Simulation summary

MgZn6O7 in Imm2 / PBE / hole effective mass (harmonic mean over directions) 0.517 m_0
LaBiV₂O₈ in I4̄m2, No. 119 / PBEsol / hole effective mass (harmonic mean over directions) 1.545 m_0
Sn₃S₄Se₂ in Cm, No. 8, -2.25% biaxial strain in the (001) plane, other dimensions held / r2SCAN+D3(BJ) / hole effective mass (harmonic mean over directions) 0.632 m_0 / E_strained − E_unstrained 13.26 meV/atom / mean in-plane stress σ∥ (positive = tensile) -4.067 GPa
PbCd₄S₅ in C2/m, No. 12 / PBEsol / hole effective mass (harmonic mean over directions) 0.456 m_0
SnGe4STe4 in R3m / PBE (remark: doubtful) / hole effective mass (harmonic mean over directions) 0.176 m_0
ordered AlP₀.₆As₀.₄ in I4̄m2, No. 119 / PBEsol / hole effective mass (harmonic mean over directions) 0.317 m_0 / Voigt–Reuss–Hill shear modulus 43.23 GPa / aggregate Young's modulus Y (VRH) 110.1 GPa / elastic stiffness c11 147.7 GPa / elastic stiffness c12 34.22 GPa
CsCl-type CsBr in Pm-3m / LDA (remark: doubtful) / hole effective mass (harmonic mean over directions) 1.238 m_0
antimony sulfobromide (SbSBr) in Pnma, No. 62, +1.2% biaxial strain in the (100) plane / LDA / hole effective mass (harmonic mean over directions) 0.613 m_0 / E_strained − E_unstrained 1.414 meV/atom / mean in-plane stress σ∥ (positive = tensile) 0.708 GPa